transition-state theory on optB88-vdW//r2SCAN+rVV10 gives the reaction Ru(dmbd)(CO)3 → C9H9O3Ru* + H* (by C-H scission; Ru(dmbd)(CO)3 = tricarbonyl(2,3-dimethylbutadiene)ruthenium) at a full inhibitor layer of acetylacetone (enol) (bound by Hacac → C5H7O2* + ½ H2; 2.5 per nm²), less one molecule per cell, on bare Ru(0001) slab (surface cell area 1.57 nm², p = 10 Pa) (remark: not checked against measurements; the inhibitors move aside, over an unknown barrier; with estimated vibrations) a log10 of the rate constant of the reaction from the adsorbed state in s⁻¹ (250 °C) of 9.2.

HSE06 on r2SCAN geometries predicts that an O atom (bonded to 2 In and 1 Ga; to 1 In and 2 Ga without the defect; 3.35 Å from the defect) at an O vacancy (charge +2; the missing O was bonded to 1 In and 2 Ga; nearest metals In at 2.1 Å, Ga at 2.2 Å, Ga at 2.3 Å, Ga at 2.7 Å and Ga at 3.2 Å) in amorphous InGaO_x (In/Ga = 1/1) (remark: such values missed their lab check; a learned potential made the glass; includes a lasting rearrangement of the glass) has a quadrupole coupling C_Q of ¹⁷O of 4.14 MHz.

transition-state theory on rev-vdW-DF2//r2SCAN+rVV10 gives HfCl4 adsorbed on a full inhibitor layer of butanethiol (bound by BuSH + OH* → C4H9S* + H2O; 5.2 per nm²), less one molecule per cell, on amorphous InGaZnO4 with 6.9 OH per nm² (1.16 nm² cell, gas at 10 Pa) (remark: not checked against measurements; one patch of a glass that a learned potential made; the slab has a lower form; with estimated vibrations) a log10 of the equilibrium fractional coverage by the intact molecule, ignoring reactions (250 °C) of -8.6.

PBEsol on r2SCAN+rVV10 geometries predicts that a free-standing (010) film of 6 cation layers cut from monoclinic (P21/c) Hf0.5Zr0.5O2 (Hf and Zr in alternate planes, bare) (remark: not checked against measurements) has a surface energy (mean of both faces) of 1.40 J/m², an energy relative to the bulk monoclinic (P21/c) phase of 385.7 meV per cation and a magnitude of the difference between its faces' vacuum levels of 0.02 eV.

r²SCAN gives a magnesium dopant on a silicon site next to a nitrogen-site vacancy in beta-silicon nitride (ground-state configuration in each charge state) (remark: not checked against measurements) a relaxation volume (charge -2, Fermi level at the valence band top) of 7.4 Å³ and a relaxation volume (charge -2, Fermi level at the conduction band bottom) of 2.8 Å³.

RPBE ΔSCF on r2SCAN+rVV10 geometries gives an O atom (bonded to H and Si, and to Ru of the surface) of intact adsorbed SiMe3(OH) on clean (110) surface of RuAl (surface coverage 1.00 nm⁻²) (remark: its lab check passed, but had no case like this) a core-level O 1s binding energy (from the Fermi level, calibrated to one measured line) of 532.61 eV.

r2SCAN-D4//ωB97X-D3(BJ) gives the loss of one Bi atom from Bi(OH) to give OH in the gas phase (remark: not checked against measurements) a bond dissociation energy at 0 K of 2.73 eV.

r2SCAN-D4//ωB97X-D3(BJ) predicts that the gas-phase dipolar dissociation e⁻ + Ir(CO)(N2) → Ir(N2)⁻ + CO⁺ + e⁻ (remark: not checked against measurements; a ground state's spin is unsure) has a thermochemical threshold energy at 0 K of 15.60 eV.

GGA-PBEsol gives the band of the O-H stretch of OH bonded to Si (2 modes per cell) at the reacting site before the step O-H* + Ru(EtCp)(dmpd) → O-Ru(EtCp)* + Hdmpd (dmpd = 2,4-dimethylpentadienyl) on α-cristobalite SiO2(101) with 4.9 single silanols per nm² (1.6 nm² cell) (remark: such values missed their lab check in r2SCAN+rVV10) a harmonic wavenumber (intensity-weighted mean) of 3588 cm-1.

r2SCAN with semicore states gives an O atom (bonded to 2 In and 1 Ga at 1.84 to 2.19 Å) in a-In–Ga–Zn–O with cation ratio In:Ga:Zn = 4:2:3 (defect-free quenched configuration #6) (remark: such values missed their lab check; a learned potential made the glass; the sign means little, as η is near 1) a quadrupole coupling C_Q of ¹⁷O of 4.74 MHz.

r2SCAN-D4//ωB97X-D3(BJ) gives the gas-phase dissociative electron attachment e⁻ + GaMe2(dmp) → GaMe(dmp)⁻ + CH3 (dmp: 3-dimethylaminopropyl) (remark: not checked against measurements) a thermochemical threshold energy at 0 K of 2.65 eV.

r2SCAN-D4//ωB97X-D3(BJ) predicts that the loss of one In atom from In(OH2) to give H2O in the gas phase (remark: not checked against measurements) has a bond dissociation energy at 0 K of 0.16 eV.

ωB97M-V/SMD//B3LYP-D4 gives the first intermediate in the aqueous cleavage of the Si-Si bond of SiH2F-SiH3 (a cluster model of silicon) by OH⁻ (3 further explicit waters, etchant at 1 mol/L, associative path; at this point: adduct) a Si-Si Wiberg bond order (bond to the leaving group) of 0.94, an intrinsic atomic orbital charge on the central Si of 0.92 e, an intrinsic atomic orbital charge on the leaving Si of 0.29 e and a Si-O Wiberg bond order (new bond) of 0.52.

r2SCAN on HSE06 geometries gives substitutional gallium next to an iron interstitial defect in silicon (charge 0, spin 3/2, about C3v symmetry, nucleus: Si with 3 Si at 2.35 to 2.39 Å, 1 Ga at 2.44 Å and 1 Fe at 2.69 Å, 2.69 Å from the atom with the most spin, mean of 3 alike) a net spin on the atom (in its Voronoi cell) of 0.028 electrons.

PBEsol ΔSCF on r2SCAN+rVV10 geometries predicts that a surface Al atom (bonded to 4 N, and to Al of the adsorbate; 1.0 Å below the adsorbate-free surface's top heavy atom) beside reacted AlMe2Cl (split into CH3AlCl (on Al and N) and CH3 (on Al)) on clean (10-10) surface of AlN (surface coverage 1.08 nm⁻²) (remark: its lab check passed, but had no case like this; other products may be lower) has a core-level Al 2p3/2 binding-energy shift (relative to the substrate's own line) of 0.14 eV.

r²SCAN predicts that a Si vacancy with added 2 H near the interface of Si3N4 on Si(001) (distance from interface 1 into the Si: 3.8 Å) (remark: one site in one model; the defect moves or rebonds away from this site; includes a wider rearrangement of the stack; the carrier is trapped on other atoms nearby; not checked against measurements) has a binding energy (positive if bound) relative to 2 free H atoms (charge -1 before and after) of 5.54 eV and a binding energy (positive if bound) relative to 2 free H atoms (Fermi level at mid-gap of Si) of 5.73 eV.

RPBE//rev-vdW-DF2 predicts that H2 adsorbed on Ir(111) already carrying 23.3 B adatoms per square nanometre (in-plane cell area 1.03 nm²) (remark: the same calculation in rev-vdW-DF2 missed its lab check on clean surfaces; the search may have missed a lower arrangement of the layer) has an adsorption energy (negative if bound) of 0.03 eV and a change in adsorption energy from the clean surface (positive if weaker) of 0.01 eV.

RPBE//r2SCAN+rVV10 predicts that the reaction H2 → H* + H* (on the surface's metal atoms) on bare tetragonal W2N(001), of the β-Mo2N type (1.46 nm² cell) (remark: r2SCAN+rVV10 missed its lab check on barriers; its electronic state is in doubt; the slab has a lower form) has a transition-state energy (relative to the separated reactants) of -0.37 eV.

r²SCAN gives a Ga atom (bonded to 5 O; 3.94 Å from the defect) at an O vacancy (charge 0; the missing O was bonded to 3 Ga; nearest metals Ga at 1.3 Å, Ga at 1.7 Å, Ga at 2.4 Å, Ga at 3.3 Å and Ga at 3.7 Å) in amorphous Ga2O3 (a-Ga2O3) (remark: such values missed their lab check; a learned potential made the glass) a quadrupole coupling C_Q of ⁷¹Ga of -7.7 MHz and a field-gradient asymmetry η of 0.59.

r2SCAN-D4//ωB97X-D3(BJ) gives the gas-phase dissociative ionization e⁻ + 1-C4H8 → CH2CHCH2CH2 + H⁺ + 2 e⁻ (parent molecule: 1-butene) a thermochemical threshold energy at 0 K of 17.68 eV.

RPBE on rescaled rev-vdW-DF2 geometries gives outward diffusion of H at the Pd(111) surface (1.7 H atoms/nm², from its most stable site 2.15 to 4.3 Å deep to that up to 2.15 Å deep) an overall barrier (without zero-point energy) of 0.14 eV.

r2SCAN+rVV10 predicts that anatase-type TiO2 (film orientation: (112), biaxial strain: -2%, SG: C2/c) (remark: not checked against measurements) has a mean bond length of Ti of 1.937 Å, a shortest bond of Ti of 1.915 Å, an effective coordination number of Ti of 6, a largest displacement of Ti from its ideal site of 0.05 Å and a largest displacement of O from its ideal site of 0.04 Å.

harmonic transition-state theory on r2SCAN+rVV10//rev-vdW-DF2 gives the reaction ZnF* → Zn* + F* on Rh(111) (remark: the same calculation in rev-vdW-DF2 missed its lab check on barriers; the slab's lower magnetic state isn't used) a log10 of the forward rate constant in s⁻¹ (200 °C) of 4.4, a log10 of the forward rate constant in s⁻¹ (300 °C) of 5.7, a log10 of the forward rate constant in s⁻¹ (400 °C) of 6.7 and a log10 of the backward rate constant in s⁻¹ (300 °C, per site at unit coverages) of 11.2.

ωB97M-V//ωB97X-D3(BJ) predicts that the gas-phase dissociative ionization e⁻ + Si(NMe2)2(OEt) → Si(NMe2)(OEt)⁺ + NMe2 + 2 e⁻ (remark: not checked against measurements) has a thermochemical threshold energy at 0 K of 9.75 eV.

rev-vdW-DF2 predicts that the reaction MoOBr3* → MoBr3* + O* on Mo(110) (remark: a reactant or product has no intact minimum; further bonds break past the saddle) has a Mo-O distance in the transition state (breaking bond) of 2.79 Å, a magnitude of the transition state's imaginary frequency (rigid slab) of 43 cm-1, a net Bader charge on the adsorbate in the transition state of -2.06 e and a zero-point correction to the forward barrier of -0.01 eV.

harmonic transition-state theory on optB88-vdW//rev-vdW-DF2 predicts that CH2CH(O)CH2NC(ads) → CH2CHCH2NC(ads) + O(ads) on Ni-terminated δ-Ni2Si(100) (axes b < a < c) (remark: the same calculation in rev-vdW-DF2 missed its lab check on barriers) has a log10 of the forward rate constant in s⁻¹ (200 °C) of 8.6, a log10 of the forward rate constant in s⁻¹ (300 °C) of 9.4, a log10 of the forward rate constant in s⁻¹ (400 °C) of 10.0 and a log10 of the backward rate constant in s⁻¹ (300 °C, per site at unit coverages) of 2.4.

r2SCAN+rVV10 predicts that toluene adsorbed on bare Cu(111) (adsorbed as the whole molecule, 1.14 per square nanometre) has a deformation energy of the surface of 0.03 eV, a deformation energy of the adsorbate of 0.02 eV, an interaction energy of the deformed adsorbate and surface of -0.96 eV and a nonlocal dispersion term of the adsorption energy of -0.59 eV.

harmonic transition-state theory on optB88-vdW//rev-vdW-DF2 gives the surface reaction MoF5* + SiCl3* ⟶ MoF4* + SiCl3F* on the Si-terminated Mo3Si(110) slab (remark: the same calculation in rev-vdW-DF2 missed its lab check on barriers; further bonds break past the saddle) a log10 of the forward rate constant in s⁻¹ (200 °C, per site at unit coverages) of 4.5, a log10 of the forward rate constant in s⁻¹ (300 °C, per site at unit coverages) of 6.0 and a log10 of the forward rate constant in s⁻¹ (400 °C, per site at unit coverages) of 7.1.

r²SCAN gives an O atom (bonded to 2 In and 1 Ga; 3.96 Å from the defect) at an O vacancy (charge +2; the missing O was bonded to 2 In and 1 Ga; nearest metals Ga at 2.1 Å, In at 2.4 Å, In at 2.7 Å, Ga at 3.0 Å and Ga at 3.4 Å) in amorphous In-Ga oxide (In:Ga = 1:2) (remark: such values missed their lab check; a learned potential made the glass) a quadrupole coupling C_Q of ¹⁷O of 3.71 MHz and a field-gradient asymmetry η of 0.54.

r2SCAN+rVV10 predicts that Ru_6 on clean RuO2(110) (most stable configuration found, no reaction with the surface) (remark: this method missed its lab check; the program warned about an electronic state; the slab's magnetism may be an artefact) has an energy to detach one atom as an isolated adatom of 2.09 eV.

PBE0-D3(BJ)//ωB97X-D3(BJ) predicts that Ni(O2CH)⁻ formation through loss of neutral O2CH in DEA to gaseous Ni(O2CH)2 (remark: not checked against measurements; a ground state's spin is unsure) has a thermochemical threshold energy at 0 K of 3.14 eV.

ωB97M-V/SMD//B3LYP-D4 with no outer waters predicts that the aqueous equilibrium [Zn(NO3)(H2O)5]⁺ + NO3⁻ ⇌ [Zn(NO3)2(H2O)4] + H2O (ligand, in any protonation state: nitrate) (remark: this method missed its lab check; the method's mean absolute error on like measurements is 8.1 log units) has a log10 of the binding constant at 25 °C of 1.1 and a standard Gibbs energy of reaction at 25 °C of -6.1 kJ/mol.